| compound | space group | functional | ΔE_mix vs. Pmn21 Ge₂SiC and Pmn21 Sn₂SiC [meV/atom] |
|---|---|---|---|
| SnGeSiC | No. 31 | PET-OMat-S (machine-learned potential) | -15.25 |